First-principles data

DyZn5 (space group P6/mmm, No. 191) | r2SCAN meta-GGA | avg. Bader vol. (Dy) 17.9 Å3 | avg. Bader vol. (Zn) 16.2 Å3
CsTlRuO4 (space group I-4, No. 82) | r²SCAN+rVV10 shifted to the HSE06 gap | computed optical absorption onset relative to Eg 0.08 eV | direct absorption onset at α = 10 μm⁻¹ 2.44 eV | direct-transition absorption coefficient α(589 nm) 0.00 per μm | ideal PCE at 0.5 μm absorber thickness (direct transitions only) 13.3 %
CaSb2F8 (space group C2/m, No. 12) | r²SCAN+rVV10 | in-plane electron effective mass 1.3 mₑ | n-type DOS effective mass 0.90 mₑ | effective conduction band density of states (300 K) 2.1e+19 cm⁻³ | energy separation between the two lowest conduction bands 0.41 eV | effective mass (holes) 3.9 mₑ | in-plane hole effective mass 3.2 mₑ
Sc2Mo2Ge2C (space group C2/m) | r2SCAN meta-GGA | DOS at the Fermi level 0.23 per eV per atom
Mg3PdGa3Si2 (space group P-62m) | r2SCAN meta-GGA | Pd quadrupolar coupling constant CQ (absolute value) 79.4 MHz | position of the highest-frequency peak in the palladium NQR spectrum 23.8 MHz | main component Vzz of the EFG tensor at Ga -2.36 ×10²¹ V/m² | asymmetry parameter of the electric field gradient at Ga 0.67 | Ga quadrupolar coupling constant CQ (absolute value) 9.76 MHz | position of the highest-frequency peak in the gallium NQR spectrum 5.23 MHz
Rh2InSi2 (space group I4/mmm, No. 139) | r2SCAN meta-GGA | lightness (L*) 71 | CIELAB a* (+ red, − green) 2 | yellowness (b*) -5 | CIELAB chroma 6
C15H13Cl2N3O5 (space group Cc, No. 9) | HSE06 hybrid DFT | computed energy band gap 3.62 eV
CaBi2NiO6 (space group P21/c, No. 14) | r²SCAN+U | minimum nickel–oxygen bond distance d_min 1.88 angstrom | minimum bismuth–oxygen bond distance d_min 2.26 angstrom | minimum calcium–oxygen bond distance d_min 2.31 angstrom
BaSnO3 (space group Pnma) | HSE06 hybrid DFT | computed energy band gap 4.01 eV [experimental value: BaSnO3 (perovskite, Pm-3m): band gap 3.1 eV]
Y6RhTe2 (space group Pnma, No. 62) | r²SCAN+rVV10 | computed energy band gap 0.00 eV
Pd6Bi2Te (space group Immm, No. 71) | r2SCAN meta-GGA | reflectivity (450 nm) 43 % | reflectivity (550 nm) 50 % | reflectivity (633 nm) 50 % | reflectivity (650 nm) 50 %
KCuCrF6 (space group P21/c, No. 14) | r²SCAN+U | shear modulus μ 23.7 GPa | Young's modulus (Y) 61.1 GPa | Poisson's coefficient ν 0.29 | mass per unit volume 3.68 g/cm³ | bulk modulus of elasticity 46.6 GPa | universal anisotropic index 1.1
C5H11Cl2N3 (space group P21, No. 4) | r²SCAN+rVV10 | minimum hydrogen–nitrogen bond distance d_min 1.03 angstrom | minimum carbon–hydrogen bond distance d_min 1.08 angstrom | first-neighbor distance r(C–C) 1.36 angstrom | minimum hydrogen–chlorine bond distance d_min 2.05 angstrom
SrIrBN (space group P4/nmm) | r2SCAN meta-GGA | imaginary part of the interband dielectric function at 3 eV 5.7 | imaginary part of the interband dielectric function at 5 eV 5.5
Zr2ON2 (space group P1, No. 1) | r²SCAN + SOC | valence-band spin splitting 6 meV | conduction-band spin splitting Δc 0.00 meV
Cs2SnSbH (space group P21/m, No. 11) | r²SCAN+rVV10 | me*[010] 0.10 mₑ | conduction-band effective mass at 2° from the c axis 0.63 mₑ | electron eff. mass (2° off the (100) normal) 1.4 mₑ